Calculated properties

With vdW-DF-cx, we obtain for TiHf$_{2}$NbO$_{8}$ [P2, No. 3] (-0.75% uniaxial strain along [010]) (remark: doubtful: the average over energy may be far from the value at the Fermi level itself, and can even change the other way) a density of states within about 0.4 eV of the Fermi level of 0.332 states/eV per atom and a spin polarisation near the Fermi level of 50.23 %. Calculations on T2-Mo$_{5}$B$_{2}$Si with SCAN yield a density of states within about 0.4 eV of the Fermi level of 0.584 states/eV per atom. Calculations on Zr$_{4}$Al$_{3}$C$_{6}$ [P6$_{3}$/mmc, No. 194] with vdW-DF-C09 yield a density of states within about 0.4 eV of the Fermi level of 0.097 states/eV per atom. Calculations on AuCuAl4 [Cccm] (+2.4% uniaxial strain along [100]) with DFT (PBE) yield a density of states within about 0.4 eV of the Fermi level of 0.364 states/eV per atom, an energy relative to the unstrained cell of 2.557 meV/atom and a uniaxial stress, positive in tension of 1.882 GPa. With DFT (LDA), we obtain for Nb$_{2}$WMoTe$_{8}$ [Pmm2, No. 25] (remark: doubtful) a density of states within about 0.4 eV of the Fermi level of 0.522 states/eV per atom. With rev-vdW-DF2, we obtain for ReMo₂WS₈ [Imm2, No. 44] a density of states within about 0.4 eV of the Fermi level of 0.235 states/eV per atom. With r2SCAN+rVV10, we obtain for TaNb$_{2}$N$_{3}$ [C2/m, No. 12] (at 7.5 GPa) a density of states within about 0.4 eV of the Fermi level of 0.378 states/eV per atom. Calculations on HfTaNb2N4 [P3m1] (P3m1 order with 10% unlike pairs) with DFT (PBE) (remark: doubtful: the average over energy may be far from the value at the Fermi level itself, and can even change the other way) yield a density of states within about 0.4 eV of the Fermi level of 0.260 states/eV per atom. Calculations on Ti$_{4}$FeS$_{8}$ [C2/m, No. 12] (at 2.5 GPa) with DFT (LDA) yield a density of states within about 0.4 eV of the Fermi level of 0.508 states/eV per atom. With DFT (PBE), we obtain for NbTaV2O8 [Pm] a density of states within about 0.4 eV of the Fermi level of 0.397 states/eV per atom, a spin polarisation near the Fermi level of 75.14 % and a largest spin moment on one atom of 1.766 μB. With DFT (r2SCAN), we obtain for iron [I4/mmm, No. 139] (+1.6% uniaxial strain along [100]) a density of states within about 0.4 eV of the Fermi level of 1.144 states/eV per atom, a largest spin moment on one atom of 2.539 μB, an energy relative to the unstrained cell of 3.199 meV/atom and a uniaxial stress, positive in tension of 6.144 GPa. Experimentally, unstrained Fe (γ (fcc)) has an ordered moment of 0.7 μB (for Fe, precipitates in fcc copper, 1.5-4.6 K, neutron diffraction). Calculations on Ni6Al7In2 [R3] (-1.2% uniaxial strain along [1-100]) with RPBE yield a density of states within about 0.4 eV of the Fermi level of 0.298 states/eV per atom.